DFT results

Formula; Symmetry; System; Method; Remark; Calculated band gap [eV]
Cu2NiO3; Pmmn; (100) surface, 3.9 Å film; HSE06 hybrid DFT; not the ground state; 1.54
(010) WCoPt surface; Imm2, No. 44; 9.2 Å thick layer; DFT-LDA; -; 0.00
In2SiS5; P1; -; DFT (PBEsol); -; 1.77
SnGe; Pmma, No. 51; -; optPBE-vdW; -; 0.00
MgTiIrAl; F-43m, No. 216; -; HSE12; -; 1.88
Mg4TeSe3; Pm-3m, No. 221; -; DFT (PBEsol); -; 1.20
PdTl2Cl6; Fm-3m, No. 225; -; HSE06 hybrid DFT; -; 2.28
Hf2WTiC4; R3m, No. 160; -; HSE12s; -; 0.00
(110) MgRhCoSi surface; F-43m, No. 216; 4.1 Å thick layer; DFT-LDA; -; 0.00
RbTmO2; R-3m, No. 166; -; DFT (PBEsol); -; 0.00
Hf2Fe2IrRhIn2; P-4m2, No. 115; -; HSE12; doubtful; 0.86
(10-10) 2H-CuAlO2 surface; -; 4.9 Å thick layer; N12-SX; -; 2.83
MgRh2Zn2; -; (100) film, ~14 Å thick, indexed on the ordered crystal's axes, outermost Zn replaced by Cd; r2SCAN meta-GGA; -; 0.00
Fe2ZnAl; I-4m2, No. 119; -; PBEsol+SOC; -; 0.00
MnPd2Ga; I4/mmm; -; HSE06 hybrid DFT; -; 0.00
(100) U2Co2In surface; P4/mbm, No. 127; 11.0 Å thick layer; DFT (PBEsol); -; 0.00